tetragonal TiMnGa4 (P4/mmm, tetragonal); r2SCAN; bare plasma frequency ωpl: 1.20 eV; rms electron group velocity at EF: 2.62 ×10⁵ m/s; ρ0 × λ: 105 ×10⁻¹⁶ Ω m²; min. plasma freq.: 1.06 eV; ωp,max: 1.44 eV; resistivity–mean free path product along the best axis: 105 ×10⁻¹⁶ Ω m²
rhombohedral Y2PS (R-3m, rhombohedral); r2SCAN; bare plasma frequency ωpl: 5.09 eV; rms electron group velocity at EF: 8.38 ×10⁵ m/s; ρ0 × λ: 16.4 ×10⁻¹⁶ Ω m²; min. plasma freq.: 4.87 eV; ωp,max: 5.20 eV; resistivity–mean free path product along the best axis: 16.0 ×10⁻¹⁶ Ω m²
CaLaMgAl (F-43m); r2SCAN; bare plasma frequency ωpl: 2.71 eV; rms electron group velocity at EF: 4.44 ×10⁵ m/s; ρ0 × λ: 32.2 ×10⁻¹⁶ Ω m²
monoclinic Sc6SbP2Se3 (C2/m, monoclinic); r2SCAN; bare plasma frequency ωpl: 3.01 eV; rms electron group velocity at EF: 4.42 ×10⁵ m/s; ρ0 × λ: 25.6 ×10⁻¹⁶ Ω m²; min. plasma freq.: 2.34 eV; ωp,max: 3.60 eV; resistivity–mean free path product along the best axis: 18.7 ×10⁻¹⁶ Ω m²
Y2ScAu2 (P4/mbm); r2SCAN; bare plasma frequency ωpl: 2.53 eV; rms electron group velocity at EF: 2.42 ×10⁵ m/s; ρ0 × λ: 20.7 ×10⁻¹⁶ Ω m²; min. plasma freq.: 2.20 eV; ωp,max: 3.08 eV; resistivity–mean free path product along the best axis: 15.0 ×10⁻¹⁶ Ω m²
orthorhombic ordered In0.75Ga0.25 (Pmmn, orthorhombic); r2SCAN; bare plasma frequency ωpl: 7.46 eV; rms electron group velocity at EF: 11.5 ×10⁵ m/s; ρ0 × λ: 10.6 ×10⁻¹⁶ Ω m²; min. plasma freq.: 6.57 eV; ωp,max: 8.10 eV; resistivity–mean free path product along the best axis: 9.43 ×10⁻¹⁶ Ω m²
orthorhombic Cu3Au2Zn6 (Imm2, orthorhombic); r2SCAN; bare plasma frequency ωpl: 6.36 eV; rms electron group velocity at EF: 9.73 ×10⁵ m/s; ρ0 × λ: 12.2 ×10⁻¹⁶ Ω m²; min. plasma freq.: 5.67 eV; ωp,max: 7.20 eV; resistivity–mean free path product along the best axis: 9.85 ×10⁻¹⁶ Ω m²
orthorhombic BaAuAl2 (Cmcm, orthorhombic); r2SCAN; bare plasma frequency ωpl: 4.05 eV; rms electron group velocity at EF: 6.20 ×10⁵ m/s; ρ0 × λ: 19.6 ×10⁻¹⁶ Ω m²; min. plasma freq.: 3.13 eV; ωp,max: 4.60 eV; resistivity–mean free path product along the best axis: 15.9 ×10⁻¹⁶ Ω m²